Calculated properties

Crystal & Symmetry & System & Functional & Remark & Result & expt. \\
\hline
MgZn7S8 & P3m1 & +1% biaxial strain in the (0001) plane & MACE-MPA-0 (machine-learned potential) & - & E(ε) − E(0) 1.718 meV/atom; mean biaxial stress (tension positive) 1.316 GPa & - \\
Ga$_{3}$InN$_{4}$ & P3m1 & - & DFT-r2SCAN & - & lattice constant a 3.267 angstrom; unit cell dimension c 10.72 angstrom; density 6.370 g/cm^3; average nearest-neighbour interatomic distance 1.962 angstrom & - \\
CsLuTi2O6 & Amm2 & - & DFT-PBE & without LO-TO splitting & highest phonon wavenumber at q = 0 (without LO–TO splitting) 699 1/cm & - \\
GeSb$_{2}$SeTe$_{3}$ & - & nanosheet & DFT-PBEsol & doubtful & electron affinity 4.5 eV & - \\
VLaNaO$_{4}$ & I4mm & non-spin-polarized & revPBE & - & average volume per atom 13 Å^3/atom & - \\
tiemannite (HgSe) & - & - & DFT-r2SCAN & - & lattice constant a 6.193 angstrom; density 7.817 g/cm^3; average nearest-neighbour interatomic distance 2.682 angstrom & a = 6.085 Å (zincblende, 300 K), density = 8.24 g/cm³ (tiemannite, calculated from X-ray cell) \\
K$_{3}$CsCl$_{4}$ & Pm$\bar{3}$m & biaxial ε$_{∥}$ = -1.6%, (001) plane & DFT-HSE06 & - & calculated lowest direct band-gap energy E$_{dir}$ 5.823 eV & - \\
Al$_{3}$AsSb$_{2}$ & P$\bar{4}$m2 & uniaxially strained by +1.5% along [001] & HSE06@PBE & - & calculated lowest direct band-gap energy E$_{dir}$ 1.353 eV & - \\
Ru$_{3}$CoSi$_{4}$ & Pm & uniaxially strained by +1.5% along [100] & DFT-PBE & - & average DOS within approximately ±0.2 eV of the Fermi level 0.602 states/eV per atom; spin polarization around the Fermi energy -2.43 %; max. atomic spin moment m$_{s}$ 0.487 μB; E(ε) − E(0) 2.419 meV/atom; uniaxial stress (+ tensile, − compressive) 3.993 GPa & - \\
ReVS3Se & P3m1 & - & PBE+D3(BJ) & - & average volume per atom 17 Å^3/atom & - \\
TiScN$_{2}$ & Pmmn & - & PET-MAD-S 1.6 (machine-learned potential) & - & bulk modulus K 238 GPa & - \\
CoZnTe$_{2}$ & Pmmm & - & MACE-MPA-0 (machine-learned potential) & - & average volume per atom 21 Å^3/atom & - \\
MoSnTe$_{4}$ & P2$_{1}$/m & under 4 GPa & r2SCAN+rVV10 & - & average volume per atom 26 Å^3/atom & - \\
W$_{3}$TiC$_{2}$N$_{2}$ & P3m1 & - & DFT-PBEsol & - & average volume per atom 10 Å^3/atom & - \\
NiCoTaSi$_{2}$ & I$\bar{4}$m2 & - & DFT-PBEsol & - & average DOS within approximately ±0.2 eV of the Fermi level 0.643 states/eV per atom; isotropically averaged Drude plasma energy 1.982 eV; intraband plasma energy for polarisation parallel to the basal plane 2.133 eV; free-carrier plasma energy in the c direction 1.641 eV; bulk resistivity × MFP, directional mean 29.15 10⁻¹⁶ Ω m²; basal-plane ρλ 24.56 10⁻¹⁶ Ω m² & - \\
TaBiBa$_{2}$Se$_{6}$ & Fm$\bar{3}$m & - & DFT-PBE & - & m$_{h}$* (harmonic average over directions) 0.492 m₀ & - \\
GaCu$_{2}$ScO$_{4}$ & P$\bar{3}$m1 & uniaxially strained by +0.8% along [0001] & DFT-r2SCAN & - & calculated band-gap energy 1.4 eV & - \\
Ag3Cu3Sn2 & R-3m & - & DFT-PBEsol & doubtful: it includes the strain energy of another functional's geometry & formation enthalpy 0.1 eV/atom & - \\
YSc$_{2}$N$_{3}$ & P$\bar{3}$m1 & biaxial ε$_{∥}$ = +1%, (0001) plane & DFT-PBEsol & - & average DOS within approximately ±0.2 eV of the Fermi level 0.027 states/eV per atom; E(ε) − E(0) 3.111 meV/atom; mean biaxial stress (tension positive) 4.230 GPa & - \\
MgGeN2 & P-6m2 & - & DFT-PBE & - & lattice constant a 3.539 angstrom; unit cell dimension c 4.182 angstrom; density 4.575 g/cm^3; average nearest-neighbour interatomic distance 2.043 angstrom & MgGeN2 (Pna21): density = 4.41 g/cm³ (X-ray density, X-ray powder diffraction) \\
Sn$_{2}$Ag & P6/mmm & under 4 GPa & DFT-PBE & - & average volume per atom 23 Å^3/atom & - \\
SnSeTe & P6$_{3}$mc & - & TPSS & doubtful: it includes the strain energy of another functional's geometry & formation enthalpy -0.1 eV/atom & - \\
AlIn2GaO6 & R3 & - & MACE-MPA-0+D3(BJ) (machine-learned potential) & - & modulus of rigidity (Hill average) 83.41 GPa; polycrystalline Young's modulus (Hill) 218.1 GPa; second-order elastic constant C$_{11}$ 322.4 GPa; second-order elastic constant C$_{12}$ 146.9 GPa; second-order elastic constant C$_{13}$ 116.3 GPa; second-order elastic constant C$_{33}$ 298.6 GPa & - \\
Ga$_{4}$Ag$_{3}$ & I4/mmm & - & DFT-r2SCAN & - & density 8.215 g/cm^3; average nearest-neighbour interatomic distance 2.877 angstrom; lattice constant a 2.917 angstrom; unit cell dimension c 28.62 angstrom; average first-shell bond length around the Ga site 2.957 angstrom & - \\